[HISS + transition-state theory with r²SCAN prefactors] interstitial hydrogen in amorphous indium zinc oxide (In:Zn = 1:3), simulation cell of 153 atoms, sample ID 1 (remark: a learned potential made the glass; the activation energy is too high, to judge by measurements): Ea of defect diffusion in charge state +1, 100–400 °C = 1.16 eV, log10 D0 (cm²/s), q = +1, 100–400 °C = -1.4
[r²SCAN + transition-state theory] an O vacancy in amorphous In-Ga-Zn oxide (In:Ga:Zn = 1:3:2), mean over samples (remark: a learned potential made the glass; not checked against measurements): Ea of defect diffusion in charge state +2, 100–400 °C = 1.50 eV
[HSE06 + transition-state theory with r²SCAN prefactors] an O vacancy in amorphous InGaZnO4 of low density (4.75 g/cm³), 168-atom sample no. 4 (remark: a learned potential made the glass; not checked against measurements; corrected for the glass's own relaxation): Ea of defect diffusion in charge state +2, 100–400 °C = 1.47 eV, log10 D0 (cm²/s), q = +2, 100–400 °C = -1.2
[HSE06 + transition-state theory with r²SCAN prefactors] interstitial hydrogen in amorphous gallium zinc oxide (Ga:Zn = 2:1), simulation cell of 168 atoms, sample ID 6 (remark: a learned potential made the glass; the activation energy is too high, to judge by measurements): Ea of defect diffusion in charge state +1, 100–400 °C = 1.30 eV, log10 D0 (cm²/s), q = +1, 100–400 °C = -1.2
[HSE06 + transition-state theory with r²SCAN prefactors] an O vacancy in amorphous In2O3, 180-atom sample no. 7 (remark: a learned potential made the glass; not checked against measurements; corrected for the glass's own relaxation): Ea of defect diffusion in charge state +2, 100–400 °C = 1.65 eV, log10 D0 (cm²/s), q = +2, 100–400 °C = 0.3
[r²SCAN + transition-state theory] V_O defect in amorphous In-Ga-Zn oxide, In/Ga/Zn = 3/1/1, simulation cell of 168 atoms, sample ID 2 (remark: a learned potential made the glass; not checked against measurements): Ea of defect diffusion in charge state +2, 100–400 °C = 1.61 eV, log10 D0 (cm²/s), q = +2, 100–400 °C = -1.6
[DD-PBE0 + transition-state theory with r²SCAN prefactors] V_O in a-In-Ga-O (In:Ga = 1:1), simulation cell of 180 atoms, sample ID 5 (remark: a learned potential made the glass; not checked against measurements): Ea of defect diffusion in charge state +2, 100–400 °C = 0.93 eV, log10 D0 (cm²/s), q = +2, 100–400 °C = -2.2
[HSE06 + transition-state theory with r²SCAN prefactors] V_O defect in amorphous In-Ga-Zn oxide, In/Ga/Zn = 2/1/1, simulation cell of 171 atoms, sample ID 3 (remark: a learned potential made the glass; not checked against measurements): Ea of defect diffusion in charge state +2, 100–400 °C = 1.29 eV, log10 D0 (cm²/s), q = +2, 100–400 °C = -0.3